HSE06+D3(BJ) run on Ca2PbI6 (P-31m), V_I^0 defect, 27 atoms per supercell finished: calculated widest gap near the Fermi level = 2.000 eV, calculated gap between filled and empty levels = 1.345 eV, net spin moment of the cell = 1 μB, largest spin moment on one atom = 0.352 μB
LDA run on Ge5Si7 (P2), Al_Ge defect (site 1 of 3), 1 of 10 replaced finished: calculated widest gap near the Fermi level = 0.303 eV, calculated gap between filled and empty levels = 0.000 eV
HSE06 run on In3GaAl4As8 (Pm) finished: calculated widest gap near the Fermi level = 1.524 eV, calculated gap between filled and empty levels = 1.524 eV
HSE06 run on β-KSiH3, Ge_Si defect, 1 of 8 replaced finished: calculated widest gap near the Fermi level = 3.350 eV, calculated gap between filled and empty levels = 3.350 eV
WC run on InGa3Al2As6 (P1) finished: calculated widest gap near the Fermi level = 0.344 eV, calculated gap between filled and empty levels = 0.344 eV
HSE06 run on YSc2In3N6 (Pmm2) finished: calculated widest gap near the Fermi level = 2.343 eV, calculated gap between filled and empty levels = 2.343 eV
PBEsol run on BaAg2SnSe3Te (P1) (remark: doubtful: the result may have an error that comes from the set-up or the analysis) finished: calculated widest gap near the Fermi level = 0.217 eV
DSH run on Zr2S3Se (C2/m) finished: calculated widest gap near the Fermi level = 1.639 eV, calculated gap between filled and empty levels = 1.639 eV
HSE06@PBE run on K3SiF7 (P4/mbm), V_F^0 defect (3-fold site), 44 atoms per supercell finished: calculated widest gap near the Fermi level = 4.600 eV, calculated gap between filled and empty levels = 2.848 eV, net spin moment of the cell = 1 μB, largest spin moment on one atom = 0.234 μB
HSE06 run on 4H-GeC (P63mc) finished: calculated widest gap near the Fermi level = 3.018 eV, calculated gap between filled and empty levels = 3.018 eV
HSE06 run on MgZn7S4Se4 (P3m1), neutral Li interstitial, 48-atom cell finished: calculated widest gap near the Fermi level = 2.028 eV, calculated gap between filled and empty levels = 0.000 eV
HSE06 run on Cu2CdSiS2Te2 (C2), I_Te defect, 1 of 8 replaced finished: calculated widest gap near the Fermi level = 1.146 eV, calculated gap between filled and empty levels = 0.000 eV
LDA run on YSc2InN4 (Pmmm), Ge substituting for In, 1 in 4 finished: calculated widest gap near the Fermi level = 0.648 eV, calculated gap between filled and empty levels = 0.000 eV
HSE06 run on Mg2Pb4S5Se (Pmm2) finished: calculated widest gap near the Fermi level = 1.081 eV, calculated gap between filled and empty levels = 1.081 eV
HSE06 run on Ge8SSe6Te (Pm) finished: calculated widest gap near the Fermi level = 1.245 eV, calculated gap between filled and empty levels = 1.245 eV
PBE0-1/3 run on Zn2SnGeP4 (I-4), Cd substituting for Zn (site 2 of 2), 1 in 10 finished: calculated widest gap near the Fermi level = 3.122 eV, calculated gap between filled and empty levels = 3.122 eV
vdW-DF-cx run on K2NiPbN6O12 (Fm-3) finished: calculated widest gap near the Fermi level = 0.898 eV, calculated gap between filled and empty levels = 0.898 eV
r2SCAN0 run on MgCdHgTe3 (P-4m2) finished: calculated widest gap near the Fermi level = 2.146 eV, calculated gap between filled and empty levels = 2.146 eV
evGW0@PBEsol run on Ga4Al3N7 (Cm), In substituting for Ga (site 4 of 4), 1 in 8 finished: calculated widest gap near the Fermi level = 3.762 eV, calculated gap between filled and empty levels = 3.762 eV
HSE06 run on CsRb3Cu2As2 (Pm), neutral Rb vacancy (next to 4 As, 2 Cs, 4 Cu and 5 Rb), 32-atom cell finished: calculated widest gap near the Fermi level = 1.349 eV, calculated gap between filled and empty levels = 0.000 eV, net spin moment of the cell = 1 μB, largest spin moment on one atom = 0.130 μB
WC run on CdZnTe2 (P1), Mg_Zn defect (site 3 of 4), 1 of 8 replaced finished: calculated widest gap near the Fermi level = 0.822 eV, calculated gap between filled and empty levels = 0.822 eV
HSE06 run on Cd3Zn4Se7 (R3), neutral O interstitial, 28-atom cell finished: calculated widest gap near the Fermi level = 1.963 eV, calculated gap between filled and empty levels = 1.963 eV
PBE0 run on Mg2CdZnO4 (P4/mmm), V_Cd^0 defect, 32 atoms per supercell (remark: doubtful: the moment doesn't fit the electron count, so bands are partly filled on this k-mesh) finished: calculated widest gap near the Fermi level = 1.842 eV, calculated gap between filled and empty levels = 0.000 eV, net spin moment of the cell = 1.5 μB, largest spin moment on one atom = 0.230 μB
TPSS run on wolframite-type ScTaO4 (P2/c) finished: calculated widest gap near the Fermi level = 4.272 eV, calculated gap between filled and empty levels = 4.272 eV